Computed values

r2SCAN on HSE06 geometries gives a complex of interstitial F and a B-for-Si substitution (Fᵢ–B_Si) in alpha-quartz silicon(IV) oxide (charge -1, spin 1/2, about C1 symmetry, nucleus: Si with 5 O at 1.64 to 1.84 Å, 1.84 Å from the atom with the most spin) (remark: the isotropic part lacks core polarization) an isotropic hyperfine interaction with the ²⁹Si nucleus of 48.2 MHz and an anisotropic ²⁹Si hyperfine constant b (A∥ = a + 2b) of -1.90 MHz.
DFT-r2SCAN gives an O atom (bonded to 3 In; 3.08 Å from the defect) at an O vacancy (charge 0; the missing O was bonded to 3 In and 1 Zn; nearest metals In at 1.3 Å, In at 2.1 Å, Zn at 2.2 Å, In at 2.9 Å and Ga at 3.0 Å) in am-InGaZnO₄ (remark: such values missed their lab check; a learned potential made the glass) a ¹⁷O NMR quadrupolar coupling parameter C_Q of 4.68 MHz and a η_Q of 0.16.
DFT-PBEsol predicts that Sc-substituted polar orthorhombic Hf₀.₅Zr₀.₅O₂ with Sc on 6.25% of cation sites and 1.56% of the O sites vacant to compensate it (uniform switching with polar-spacer interchange, (111) film, ε_biax = +2%, one quasirandom Hf₁₅Zr₁₅Sc₂O₆₃ cell) (remark: not checked against measurements) has an activation barrier for ferroelectric switching of 30.8 meV per formula unit, an energy offset of the reversed-polarization state from the starting state, without dopant migration of 4.9 meV per formula unit and a spontaneous polarisation along c, taken as half the switched charge of 44.9 μC cm⁻².
CCSD(T)//ωB97X-D3(BJ) predicts that the reaction SiH₃I(g) + e⁻ → SiH₃⁺(g) + I(g) + 2e⁻ (remark: not checked against measurements) has a thermodynamic threshold energy at 0 K of 11.16 eV.
rev-vdW-DF2 gives a single Al adatom on uncoated GaN(101̄0) (remark: the same calculation in r2SCAN+rVV10 missed its lab check on metal adatoms) an adsorption energy relative to the free atom (negative = bound) of -2.898 eV.
rev-vdW-DF2 gives the reaction 4 RhSi(s) + Rh(CH2CHCH2)(CO)2(g) → Rh5Si3(s) + SiO2(s) + 15/4 C(s) + 5/4 CH4(g) (remark: this method missed its lab check, putting depositions too far uphill) a ΔE_elec of reaction of -7.30 eV, a free energy change of the reaction at 200 °C, 1 bar of each gas of -6.84 eV, a free energy change of the reaction at 300 °C, 1 bar of each gas of -6.76 eV and a free energy change of the reaction at 400 °C, 1 bar of each gas of -6.67 eV.
DFT-r2SCAN gives an O atom (neighbours Zn at 2.00 Å (which has 4 O), Zn at 2.01 Å (4 O), In at 2.14 Å (5 O), In at 2.21 Å (4 O); 2.61 Å from the defect) at an O vacancy (charge +1; the missing O was bonded to 2 In and 2 Zn; nearest metals In at 2.0 Å, Zn at 2.1 Å, In at 2.5 Å, Zn at 2.6 Å and Zn at 3.4 Å) in amorphous In-Zn-O with In:Zn = 1:5 (remark: not checked against measurements; a learned potential made the glass; it may ionize in a larger cell; this form is never the stable one in HSE06) a contact hyperfine parameter for O-17 of -65.5 MHz, a principal ¹⁷O HFCC (smallest in magnitude) of -54.6 MHz, a principal ¹⁷O HFCC (middle in magnitude) of -54.7 MHz and a principal value of A(¹⁷O) with the largest magnitude of -87.2 MHz.
r2SCAN ΔSCF predicts that Se on Si's site next to interstitial O in diamond cubic Si [Fd-3m] (charge 0, atom: Si with 1 O at 1.61 Å, 2 Si at 2.32 Å and 1 Se at 2.43 Å, 1.6 Å from the defect) (remark: such values missed their lab check; one k-point can split like atoms by about 0.3 eV; the frozen core may make Si's shifts 10 to 20% too large) has a Si 2p core-level shift (CLS) referenced to the ideal bulk crystal of 1.10 eV, a Si 2p initial-state CLS vs. defect-free bulk of 1.14 eV and a final-state term of the Si 2p CLS (referenced to the defect-free bulk) of -0.04 eV.